amorphous InGaZnO4, Zn atom (neighbours O at 1.89, 1.91, 1.99 and 2.14 Å; nearest metal Zn at 2.83 Å; 2.48 Å from the defect) at an O vacancy (charge +2; the missing O was bonded to 1 In and 2 Zn; nearest metals In at 2.2 Å, Zn at 2.4 Å, Zn at 2.5 Å, Ga at 2.7 Å and Ga at 2.8 Å)
functional: LAK on r²SCAN geometries
remark: such values missed their lab check; a learned potential made the glass
QCC C_Q for Zn-67: 28.8 MHz
η (EFG): 0.25

amorphous In-Zn oxide (In:Zn = 2:1), Zn atom (bonded to 4 O at 1.88 to 2.03 Å), defect-free, quenched sample 1
functional: HSE06 on r²SCAN geometries
remark: such values missed their lab check; a learned potential made the glass
QCC C_Q for Zn-67: 31.2 MHz

amorphous In-Zn-O with In:Zn = 1:3, Zn atom (bonded to 4 O; 3.45 Å from the defect) at an O vacancy holding one H (charge +1; as H on metal; the missing O was bonded to 2 In and 2 Zn; nearest metals In at 2.1 Å, Zn at 2.2 Å, In at 2.5 Å, Zn at 2.7 Å and Zn at 2.7 Å)
functional: r²SCAN
remark: such values missed their lab check; a learned potential made the glass
QCC C_Q for Zn-67: -4.4 MHz
η (EFG): 0.70

amorphous In-Zn-O with In:Zn = 1:5, Zn atom (with a share of the trapped electrons; neighbours O at 2.04, 2.05 and 2.08 Å; nearest metal Zn at 2.70 Å; 1.51 Å from the defect) at an O vacancy (charge 0; the missing O was bonded to 4 Zn; nearest metals Zn at 1.5 Å, Zn at 1.8 Å, Zn at 2.0 Å, Zn at 2.4 Å and Zn at 3.2 Å)
functional: HSE06 on r²SCAN geometries
remark: such values missed their lab check; a learned potential made the glass; the sign means little, as η is near 1
QCC C_Q for Zn-67: -12.0 MHz
η (EFG): 0.87

amorphous In-Zn oxide (In:Zn = 1:1), Zn atom (bonded to 4 O; 3.46 Å from the defect) at an O vacancy holding one H (charge +1; as H on metal; the missing O was bonded to 2 In and 1 Zn; nearest metals Zn at 1.9 Å, In at 1.9 Å, In at 2.1 Å, Zn at 3.4 Å and Zn at 3.5 Å)
functional: HSE06 on r²SCAN geometries
remark: such values missed their lab check; a learned potential made the glass
QCC C_Q for Zn-67: 24.2 MHz

amorphous multicomponent oxide with In, Ga and Zn cations in a mole ratio of 1:3:2, Zn atom (bonded to 4 O; 2.74 Å from the defect) at interstitial H (charge -1; as a hydroxyl; nearest metals Ga at 2.4 Å, Zn at 2.5 Å, Zn at 2.5 Å, Zn at 2.7 Å and Ga at 2.7 Å)
functional: HSE06 on r²SCAN geometries
remark: such values missed their lab check; a learned potential made the glass; metals trap two of the electrons, and in HSE06 such forms are almost never as stable as charge +1; includes a lasting rearrangement of the glass; the sign means little, as η is near 1
QCC C_Q for Zn-67: 8.6 MHz

amorphous In-Ga-Zn oxide (In:Ga:Zn = 2:1:2), Zn atom (bonded to 4 O; 3.40 Å from the defect) at an O vacancy (charge 0; the missing O was bonded to 1 In and 2 Ga; nearest metals Ga at 1.2 Å, In at 1.9 Å, Ga at 2.1 Å, Ga at 3.3 Å and Zn at 3.4 Å)
functional: r²SCAN
remark: such values missed their lab check; a learned potential made the glass; it may ionize in a larger cell
QCC C_Q for Zn-67: -22.9 MHz
η (EFG): 0.50

amorphous multicomponent oxide with In, Ga and Zn cations in a mole ratio of 5:1:6, Zn atom (bonded to 3 O and 1 H; to 4 O without the defect; 1.72 Å from the defect) at an O vacancy holding one H (charge +1; as H on metal; the missing O was bonded to 1 In, 1 Ga and 1 Zn; nearest metals Zn at 1.8 Å, Ga at 2.0 Å, In at 2.7 Å, Zn at 3.3 Å and Zn at 3.4 Å)
functional: r²SCAN
remark: such values missed their lab check; a learned potential made the glass
QCC C_Q for Zn-67: -25.6 MHz
η (EFG): 0.67

amorphous multicomponent oxide with In, Ga and Zn cations in a mole ratio of 1:1:2, Zn atom (bonded to 5 O at 1.96 to 2.32 Å), quenched, defect-free, sample ID 4
functional: HSE06 on r²SCAN geometries
remark: such values missed their lab check; a learned potential made the glass
QCC C_Q for Zn-67: -8.3 MHz

amorphous Ga-Zn oxide (Ga:Zn = 1:5), Zn atom (bonded to 3 O and 1 H; to 4 O without the defect; 1.83 Å from the defect) at an O vacancy holding one H (charge +1; as H on metal; the missing O was bonded to 4 Zn; nearest metals Zn at 1.8 Å, Zn at 1.9 Å, Zn at 1.9 Å, Zn at 2.7 Å and Ga at 3.8 Å)
functional: LAK on r²SCAN geometries
remark: such values missed their lab check; a learned potential made the glass
QCC C_Q for Zn-67: -21.4 MHz

amorphous In-Ga-Zn oxide (In:Ga:Zn = 3:1:2), Zn atom (bonded to 5 O; 3.45 Å from the defect) at interstitial H (charge -1; as H on metal; nearest metals In at 1.8 Å, Ga at 2.2 Å, Zn at 2.3 Å, In at 3.1 Å and In at 3.3 Å)
functional: r²SCAN
remark: such values missed their lab check; a learned potential made the glass; usually not the lowest form at this charge
QCC C_Q for Zn-67: -19.5 MHz
η (EFG): 0.42

amorphous multicomponent oxide with In, Ga and Zn cations in a mole ratio of 4:2:3, Zn atom (bonded to 5 O; 3.11 Å from the defect) at an O vacancy (charge 0; the missing O was bonded to 3 In and 1 Zn; nearest metals In at 1.7 Å, In at 2.1 Å, Zn at 2.4 Å, In at 2.7 Å and Zn at 3.1 Å)
functional: HSE06 on r²SCAN geometries
remark: such values missed their lab check; a learned potential made the glass; it may ionize in a larger cell
QCC C_Q for Zn-67: -13.6 MHz

amorphous multicomponent oxide with In, Ga and Zn cations in a mole ratio of 1:2:1, Zn atom (bonded to 4 O at 1.91 to 2.26 Å), quenched, defect-free, sample ID 1
functional: LAK on r²SCAN geometries
remark: such values missed their lab check; a learned potential made the glass
QCC C_Q for Zn-67: 34.9 MHz

amorphous multicomponent oxide with In, Ga and Zn cations in a mole ratio of 5:1:3, Zn atom (bonded to 4 O; 3.42 Å from the defect) at an O vacancy holding one H (charge +1; as H on metal; the missing O was bonded to 2 In, 1 Ga and 1 Zn; nearest metals Ga at 2.0 Å, In at 2.3 Å, In at 2.5 Å, Zn at 2.5 Å and In at 3.4 Å)
functional: r²SCAN
remark: such values missed their lab check; a learned potential made the glass
QCC C_Q for Zn-67: -16.4 MHz
η (EFG): 0.69